{"formula": "GaNiPdMn", "sg": "I-4m2", "case": "(100) surface, 3.8 Å slab", "xc": "HSE", "remark": "doubtful", "spin polarisation near the Fermi level [%]": 16.14}
{"formula": "Sc7Y3", "case": "(100)-cut slab, ~8 Å thick ({110} of the parent cubic lattice), outermost Sc replaced by Hf", "xc": "LDA (VWN)", "density of states within about 0.2 eV of the Fermi level [states/eV per atom]": 1.729}
{"formula": "AlGa5NP5", "sg": "Pm", "case": "zinc substitutional on gallium (site 4 of 5), site fraction 1/10", "xc": "HSE", "calculated gap between filled and empty levels [eV]": 0.000}
{"formula": "CuIrLa", "sg": "C2/m", "case": "neutral hydrogen in an interstitial position, relative to the pure elements, supercell of 36 atoms", "xc": "BLYP", "remark": "doubtful: it includes the strain energy of another functional's geometry", "formation energy [eV]": 0.44}
{"formula": "Co4Mn", "sg": "P-1", "xc": "BEEF-vdW", "magnetic moment [μB per atom]": 1.90}
{"formula": "Zn2AgPd", "sg": "Fm-3m", "xc": "GGA-PBEsol", "lowest optical phonon at the zone centre (negative if imaginary) [cm⁻¹]": 123.3}
{"formula": "ZnBeSe2", "sg": "Pmn21", "case": "(100) surface, 9.5 Å slab", "xc": "r2SCAN+rVV10", "electron affinity [eV]": 3.27}
{"formula": "GaSi3Sn4Bi4", "sg": "Cm", "xc": "DFT-LDA", "remark": "doubtful", "energy of mixing from GaSnBi and SiSnBi in the I4mm structure [meV/atom]": 1.496}
{"formula": "orthorhombic BeSiN2", "sg": "Pna21", "case": "platinum substitutional on beryllium, site fraction 1/8", "xc": "GGA-PBEsol", "substitution energy [eV]": 7.50}
{"formula": "Pb3Ba", "sg": "R-3m", "case": "(0001) surface, 5.7 Å slab", "xc": "optB88-vdW", "work function [eV]": 2.81}
{"formula": "MgSiPAs", "sg": "I212121", "case": "Se substituting for As, 1 in 10", "xc": "TM", "remark": "doubtful: it includes the strain energy of another functional's geometry", "substitution energy [eV]": 0.35}
{"formula": "AgYSrSe3", "sg": "P21/m", "case": "(001) surface, 8.9 Å slab", "xc": "TASK", "electron affinity [eV]": 2.62}
{"formula": "Zn2In4Se7S", "sg": "Pm", "xc": "r2SCAN+D3(BJ)", "remark": "doubtful: it includes the strain energy of another functional's geometry", "formation energy [eV per atom]": -0.68}
{"formula": "PdBaSbO6", "sg": "P312", "xc": "HSE", "density of states within about 0.4 eV of the Fermi level [states/eV per atom]": 0.424}
{"formula": "InV3C2", "sg": "P63/mmc", "case": "neutral indium-site vacancy, 48 atoms per supercell", "xc": "DFT-LDA", "density of states within about 0.4 eV of the Fermi level [states/eV per atom]": 0.657}
{"formula": "Sn2Ag3Ni3", "sg": "R-3m", "case": "(11-20) surface, 4.3 Å slab", "xc": "r2SCAN+rVV10", "remark": "doubtful: it includes the strain energy of another functional's geometry", "surface energy [J/m²]": 1.25}
{"formula": "Sn4Ge3", "sg": "P1", "case": "neutral Li interstitial, 28-atom cell, Ge-rich", "xc": "BEEF-vdW", "remark": "doubtful: it includes the strain energy of another functional's geometry", "formation energy [eV]": -0.12}
{"formula": "Zn8Zr3Sc", "sg": "P3m1", "case": "magnesium substitutional on zirconium (next to 12 Zn and 4 Zr), site fraction 1/9", "xc": "r2SCAN+SOC", "density of states within about 0.4 eV of the Fermi level [states/eV per atom]": 0.787}
{"formula": "Bi2Te3", "sg": "Pnma", "case": "atomically thin sheet, 1-layer", "lab value": "Bi2Te3 (R-3m): electron affinity 5.2 eV", "xc": "rVV10", "electron affinity [eV]": 4.36}
{"formula": "ordered Hf0.5Zr1.5N", "sg": "Amm2", "case": "sulfur substitutional on nitrogen (next to 1 Hf and 5 Zr), site fraction 1/8", "xc": "GGA-PBEsol", "density of states within about 0.4 eV of the Fermi level [states/eV per atom]": 0.472}
{"formula": "BiPd2Ca2", "sg": "P4/mbm", "xc": "PET-MAD-S 1.6 (machine-learned potential)", "remark": "doubtful: it relaxed to a cell whose proportions differ from the given one's by over 8%", "elastic constant C44 [GPa]": 28.97, "Poisson's ratio (Hill average)": 0.336, "longitudinal speed of sound in a polycrystal [km/s]": 3.521, "transverse speed of sound in a polycrystal [km/s]": 1.751, "elastic Debye temperature [K]": 204.8}
{"formula": "Ir8V", "sg": "I4/mmm", "case": "neutral antisite vanadium on the iridium sublattice (next to 11 Ir and 1 V), 27 atoms per supercell", "xc": "r2SCAN+SOC", "density of states within about 0.4 eV of the Fermi level [states/eV per atom]": 0.875}
{"formula": "PbS", "sg": "P63/mmc", "lab value": "PbS (cubic, Fm-3m): bulk modulus 62 GPa (293 K, polycrystal average from single-crystal data)", "xc": "DFT-LDA", "bulk modulus [GPa]": 62}
{"formula": "Y5LaSb6", "sg": "C2/m", "case": "(010) surface, 19.6 Å slab", "xc": "HSE", "remark": "doubtful: it includes the strain energy of another functional's geometry", "surface energy [J/m²]": 1.15}
{"formula": "InCdAgS3", "sg": "Cm", "case": "(010) surface, 8.1 Å slab", "xc": "HISS", "calculated smallest direct gap [eV]": 2.747}
{"formula": "Sn3La5Br", "sg": "P63/mcm", "case": "neutral bromine-site vacancy, relative to the pure elements, supercell of 36 atoms", "xc": "DFT-LDA", "remark": "doubtful: it includes the strain energy of another functional's geometry", "formation energy [eV]": 4.13}
{"formula": "thortveitite-type Y2Si2O7", "case": "scandium substitutional on yttrium, 25% Sc substitution", "xc": "HSE", "lattice constant a [Å]": 6.785, "lattice constant b [Å]": 8.856, "lattice constant c [Å]": 4.711, "mean distance from the doped site to its 6 nearest neighbours [Å]": 2.143, "change in volume per atom [%]": -3.259}
{"formula": "WTa", "sg": "P-1", "case": "molybdenum substitutional on tantalum (site 3 of 4), site fraction 1/16", "xc": "r²SCAN", "lattice constant a [Å]": 5.362, "lattice constant b [Å]": 5.571, "lattice constant c [Å]": 9.507, "mean distance from the doped site to its 14 nearest neighbours [Å]": 2.976, "change in volume per atom [%]": -0.452}
{"formula": "Fe4PtNi", "sg": "Pmmm", "case": "(110) surface, 4.2 Å film", "xc": "HSE", "remark": "doubtful: it includes the strain energy of another functional's geometry", "surface energy [J/m²]": 1.80}
{"formula": "AlB2", "sg": "P6/mmm", "case": "oxygen substitutional on boron, site fraction 1/36", "xc": "HSE", "density of states within about 0.4 eV of the Fermi level [states/eV per atom]": 0.091}
{"formula": "Ga2Ag3", "case": "(0001)-cut slab, thickness of about 11 Å, with substitution of the outermost Ga by Sn", "xc": "r²SCAN", "remark": "doubtful: the cells may differ in a second way, such as a distortion that only some of them made, so their differences needn't come from the stated change", "density of states within about 0.2 eV of the Fermi level [states/eV per atom]": 0.327}
{"formula": "TaMo", "case": "(001) film, about 11 Å thick ({110} on the underlying cubic axes), with W for the outermost Ta", "xc": "GGA-PBEsol", "work function [eV]": 4.69}